Computed values

SCAN+rVV10 gives CoGaO₃ in P6₃/mmc a directionally averaged hole effective mass (harmonic mean) of 4.885 m0. r2SCAN meta-GGA predicts that Zr₂PdAu₃ in P4mm has a computed E_gap of 0.00 eV. DFT (PBEsol) gives HfZrCu2Ga2 in P-6m2 (P-6m2 order with 75% unlike pairs) a DOS within ~0.4 eV of EF of 0.524 states/eV per atom. LDA+U predicts that Sr2CuF6 in Cmce has a total magnetic moment per atom of 0.11 μB/atom. HSE06 hybrid DFT predicts that MnFe₂SiGe in Pm has a total magnetic moment per atom of 1.73 μB/atom. r2SCAN meta-GGA predicts that a two-dimensional structure of As₅P (under an in-plane biaxial strain of +3%) (remark: doubtful: it relaxed to a cell whose proportions differ from the given one's by over 8%; without LO-TO splitting) has a highest Γ-point phonon frequency of 367 1/cm. PET-OMAD-S (machine-learned potential) gives Sr2SnH8 in C2/m (+1% biaxial strain in the (001) plane) a volume of 14.4 Å³ per atom. rev-vdW-DF2 predicts that CrAs₂Se₆ in R3 has a total magnetic moment per atom of 0.23 μB/atom.